DFT results

optB88-vdW predicts that α-quartz-type GaAsO4 in P3_121 has a bulk modulus K of 38 GPa.